First-principles data

Q: What does DFT (PBEsol) give for rutile GeO₂(110) (P4₂/mnm) (12.5 Å slab)?
A: The CBM depth below vacuum is 6.6 eV.

Q: What does DFT-LDA give for rhombohedral In₂Ga₂AlAs₅(112̄0) (R3m) (6.3 Å slab)?
A: The CBM depth below vacuum is 4.8 eV.

Task: estimate the hybrid DFT (HSE06) result for trigonal ordered LiCl₀.₅Br₀.₅(112̄0) (P3m1) (8.0 Å slab).
Answer: CBM depth below vacuum 1.6 eV

Q: What does HSE06@PBE give for alpha-HGaO₂(010) (Pnma) (6.0 Å slab)?
A: The CBM depth below vacuum is 4.0 eV.

Task: estimate the DFT (r2SCAN) result for the (001) surface of cassiterite (SnO₂) (4.8 Å slab).
Answer: CBM depth below vacuum 5.5 eV
Experimentally, SnO2 (P42/mnm) has an electron affinity of 5 eV.

Q: What does PBE+D3(BJ) give for the (010) surface of monoclinic Ga2S3 (Cc) (13.1 Å film)?
A: The CBM depth below vacuum is 4.2 eV.

Task: estimate the DFT (PBE) result for monoclinic Cd₃SSeTe(010) (Cm) (6.6 Å slab).
Answer: CBM depth below vacuum 4.1 eV

Task: estimate the DFT (PBEsol) result for a thin (112̄0)-oriented layer of ordered Cd₀.₅Hg₀.₅Te (approximately 7 Å thick, {110} in cubic notation, with sulfur replacing the outermost tellurium).
Answer: CBM depth below vacuum 5.0 eV